Simulation summary

Task: estimate the AM05 result for Zr2Ni12Si7 (P-3, no. 147).
Answer: calculated band gap 0.00 eV

Task: estimate the DFT (PBEsol) result for TaAg6Al5 (Cmmm, no. 65) (remark: without LO-TO splitting).
Answer: top optical phonon 336 cm-1

Task: estimate the PET-OMat-S (machine-learned potential) result for Pd2Au2Al (I4/mmm).
Answer: bulk modulus 142 GPa

Q: What does DFT (PBEsol) give for LaPtSi2 (Cmcm)?
A: The elastic Debye temperature is 321.5 K.

Q: What does HSE06 hybrid DFT give for ordered Ge4CdSe0.5S2.5Te2 (Cm, no. 8)?
A: The calculated smallest direct gap is 1.273 eV.

Q: What does DFT-LDA give for PuSi3 (Pm-3m) (remark: not the ground state; without LO-TO splitting)?
A: The top optical phonon is 303 cm-1.

Q: What does SevenNet-0+D3(BJ) (machine-learned potential) give for Zr2PdS6 (P-1, no. 2) (remark: doubtful: it relaxed to a cell whose proportions differ from the given one's by over 8%)?
A: The energy of formation is -1.16 eV/atom.

Q: What does PBEsol+D3(BJ) give for BAl3P3As (P3m1, no. 156)?
A: The hole mass (harmonic mean over directions) is 0.337 m_e, the shear modulus (Hill average) is 45.94 GPa, the Young's modulus (Hill average) is 118.7 GPa, the elastic constant C11 is 152.3 GPa and the elastic constant C12 is 60.18 GPa.

Task: estimate the DFT (PBEsol) result for Sc3Ga (P63/mmc, no. 194).
Answer: density of states within about 0.2 eV of the Fermi level 1.634 states/eV per atom

Task: estimate the PET-OMat-S (machine-learned potential) result for Mn3Sn2 (Pnma, no. 62) ((001) biaxial strain, ε = -1.5%).
Answer: volume 16.8 Å³/atom

Q: What does MACE-MPA-0 (machine-learned potential) give for Pb2Cd2STe3 (C2/m)?
A: The lowest optical phonon at the zone centre (negative if imaginary) is -79.97 cm⁻¹.

Q: What does DD-r²SCANH give for PbZnTe2 (R3m) (-1% biaxial strain in the (0001) plane)?
A: The calculated band gap is 1.39 eV.

Task: estimate the HSE06+D3 result for C18H16Cl2N4O2Te2 (P-1, no. 2).
Answer: calculated smallest direct gap 2.395 eV and hole mass (harmonic mean over directions) 2.525 m_e

Task: estimate the rVV10 result for 6R-tantalum diselenide.
Answer: density of states within about 0.2 eV of the Fermi level 0.670 states/eV per atom

Q: What does MACE-MPA-0 (machine-learned potential) give for MgHfRh4Zn2 (I4mm, no. 107)?
A: The transverse speed of sound in a polycrystal is 2.643 km/s and the elastic Debye temperature is 357.6 K.

Q: What does DFT (PBEsol) give for Co9InSn2 (P-3m1) (on the lattice of Co9AuSn2)?
A: The mean distance to the nearest neighbour is 2.511 Å and the mean distance from the In site to its 14 nearest neighbours is 2.694 Å.

Q: What does DFT-LDA give for Pt2AgAuGa4 (Pm, no. 6) ((010) biaxial strain, ε = +2%)?
A: The density of states within about 0.2 eV of the Fermi level is 0.248 states/eV per atom.

Q: What does r2SCAN meta-GGA give for La2V2Si3 (C2/m, no. 12)?
A: The mean distance from the Si site to its first shell of neighbours is 2.493 Å.

Task: estimate the HSE06 hybrid DFT result for WNb2O6 (C222, no. 21).
Answer: calculated band gap 0.00 eV

Task: estimate the r2SCAN meta-GGA result for Ba3SrRh2O9 (P-3m1) (at 6 GPa).
Answer: net moment 0.27 μB/atom

Q: What does r2SCAN meta-GGA give for Zn2LiGaSe4 (Amm2, no. 38)?
A: The hole mass (harmonic mean over directions) is 0.497 m_e and the median energy of the optical transitions is 5.760 eV.

Task: estimate the vdW-DF-cx result for MgIn2 (I4/mmm, no. 139) (+1.5% [110] uniaxial strain).
Answer: density of states within about 0.2 eV of the Fermi level 0.444 states/eV per atom, mean Fermi velocity 11.07 10⁵ m/s, energy relative to the unstrained cell 0.293 meV/atom and uniaxial stress, positive in tension 0.349 GPa

Task: estimate the EAM (force field) result for CoPt2Ni5 (I4/mmm) (+0.75% uniaxial strain along [001]).
Answer: volume 11.7 Å³/atom

Q: What does mBEEF give for Zr3S (P6322, no. 182)?
A: The volume is 21.5 Å³/atom.

Task: estimate the DFT (PBEsol) result for Pb3V2O7 (I4/mmm, no. 139).
Answer: density of states within about 0.4 eV of the Fermi level 0.344 states/eV per atom, spin polarisation near the Fermi level 5.14 % and largest spin moment on one atom 0.125 μB

Task: estimate the rVV10 result for ZrVS2Se2 (P-6m2, no. 187).
Answer: calculated band gap 0.00 eV

Q: What does SG4 give for Cs2ScAlF4Cl4 (I4/mmm) (remark: doubtful)?
A: The mean electron mass is 5.61 m_e.

Task: estimate the r²SCAN+D3(BJ) result for BeCu2GeS4 (Ama2, no. 40) (remark: doubtful: it includes the strain energy of another functional's geometry).
Answer: energy relative to the I-4 order 33.01 meV/atom

Q: What does AM05 give for ordered HfCuGe0.5Si0.5As (P-4m2, no. 115)?
A: The density of states within about 0.2 eV of the Fermi level is 0.163 states/eV per atom.

Q: What does HSE06+D3(BJ) give for C4H10N2O4 (Pccn, no. 56) ((010) biaxial strain, ε = -1%)?
A: The calculated band gap is 7.03 eV.

Q: What does r2SCAN meta-GGA give for RhNiZnGa (F-43m) (+3.6% biaxial strain in the (110) plane, other dimensions held)?
A: The mean distance to the nearest neighbour is 2.565 Å, the shortest distance from Zn to its first shell of neighbours is 2.571 Å and the longest distance from Zn to its first shell of neighbours is 2.634 Å.

Q: What does DFT-LDA give for lithium tantalate (LiTaO3) (Cmmm, no. 65)?
A: The mean electron mass is 0.49 m_e.